Crystal; Space group; Case; Theory; Remark; Result
hafnia (HfO₂); Pca2₁; carbon substitutional on oxygen (C_O), O site with Hf coordination number 4 and average bond distance 2.18 Å, supercell moment 0 μB for charge +6, 1 μB for charge +5, metastable atomic arrangement for charge +5; r2SCAN; "it has rearranged away from the named sites; one charge is never the lowest (negative U); an unsure charge correction; a lower structure may be missing"; "ΔQ (+6/+5) 2.95 amu^½ Å; peak atomic displacement for the +6/+5 charge-state pair 0.28 angstrom"
ordered Hf₀.₅Zr₀.₅O₂; Pc; interstitial oxygen (Oᵢ), spin state with total moment 1 μB for defect charge +1 and 0 μB for defect charge 0; DD-r2SCAN; one charge is never the lowest (negative U); "ΔQ (+1/0) 2.71 amu^½ Å; peak atomic displacement for the +1/0 charge-state pair 0.21 angstrom"